monoclinic HfO2 (P21/c), Lu on Hf's site next to Sn on Hf's site, charge 0, spin 1/2, about C1 symmetry, nucleus: O with 1 Sn at 2.01 Å, 1 Hf at 2.10 Å, 1 O at 2.24 Å and 1 Lu at 2.39 Å, 2.24 Å from the atom with the most spin; r2SCAN on HSE06 geometries; electric quadrupole interaction constant eQV_zz/h of O-17 6.40 MHz; net spin within the atom's Voronoi cell 0.361 electrons
thermal ALD TaN grown on N-terminated (10-11) ε-TaN with TaBr5 and (CH3)3CNH2 dosed in that order, doses: 10 Pa for 2 s then 100 Pa for 10 s, with 5 s purges; a mean-field microkinetic model on r2SCAN+rVV10//rev-vdW-DF2 (worse than guessing on published processes) (remark: this model missed its lab check; the model lacks some of a nitride's states, so a lack of growth may be false; no growth of TaN, with solid Ta3Br7 favoured; that may be false, as this functional puts deposition too far uphill); net GPC (N, 200 °C) 0.00 atoms/nm²; net GPC (Ta, 200 °C) 0.00 atoms/nm²; net GPC (N, 300 °C) 0.00 atoms/nm²; net GPC (Ta, 300 °C) 0.00 atoms/nm²